* TiTaO4 (space group P-4m2): PBE density of electronic states g(E) within roughly 0.2 eV on either side of the Fermi level 0.709 states/eV per atom, spin polarisation of the electronic states near the Fermi level 84.18 %, maximum spin magnetic moment on a single atom 0.702 μ_B
* ScHf3Al12 (space group P4mm): PBEsol density of electronic states g(E) within roughly 0.4 eV on either side of the Fermi level 0.295 states/eV per atom